Calculated properties

PET-OMat-S (machine-learned potential) run on cubic CsRbPtCl₆ (space group F4̄3m, no. 216) finished: cell volume per atom = 31 A^3/atom
PBE+D3(BJ) run on rhombohedral Al₃Ga₂PAs₄ (space group R3m, no. 160) finished: cell volume per atom = 22 A^3/atom